[HSE06] ScGd3O [Pm-3m, cubic], at p = 6 GPa (remark: not the ground state): lowest optical phonon frequency at Γ (imaginary shown as negative) = 97.69 cm-1
[PBEsol] Sn2Si3C4Ge [P3m1, trigonal], +1% uniaxial deformation along [11-20], cell otherwise fixed: lowest optical phonon frequency at Γ (imaginary shown as negative) = 68.26 cm-1
[HSE06] CuRuScMg [F-43m, cubic]: lowest optical phonon frequency at Γ (imaginary shown as negative) = 131.3 cm-1
[r²SCAN+D3(BJ)] AgCaSeCl [R-3m, rhombohedral], +1.5% equibiaxial strain in (0001): lowest optical phonon frequency at Γ (imaginary shown as negative) = 48.63 cm-1
[SevenNet-0 (machine-learned potential)] Sn2BiNaO6 [R3, rhombohedral]: lowest optical phonon frequency at Γ (imaginary shown as negative) = 117.2 cm-1
[r2SCAN] MgRuO4 [Pnc2], +1.6% biaxial strain in the (001) plane, other dimensions held: lowest optical phonon frequency at Γ (imaginary shown as negative) = 126.0 cm-1
[CHGNet 0.3.0 (machine-learned potential)] MoB3 [R-3m, rhombohedral]: lowest optical phonon frequency at Γ (imaginary shown as negative) = 115.0 cm-1
[AM05] SrN6 [Fddd, orthorhombic], at p = 7.5 GPa: lowest optical phonon frequency at Γ (imaginary shown as negative) = -55.86 cm-1